{"compound": "rhombohedral EuNbF6", "space_group": "R-3m, no. 166", "method": "r2SCAN", "electric field gradient V_zz at Eu [×10²¹ V/m²]": 0.161, "Eu quadrupolar asymmetry parameter η_Q": 0.00, "Eu NQCC (absolute value) [MHz]": 3.52, "highest zero-field quadrupole resonance frequency of the Eu nuclei [MHz]": 1.06, "electric field gradient V_zz at Nb [×10²¹ V/m²]": -11.9, "Nb quadrupolar asymmetry parameter η_Q": 0.00}
{"compound": "6H-perovskite Ba3TiIr2O9", "method": "r2SCAN", "electric field gradient V_zz at Ti [×10²¹ V/m²]": 1.01, "Ti quadrupolar asymmetry parameter η_Q": 0.00, "Ti NQCC (absolute value) [MHz]": 6.05, "highest zero-field quadrupole resonance frequency of the Ti nuclei [MHz]": 1.30}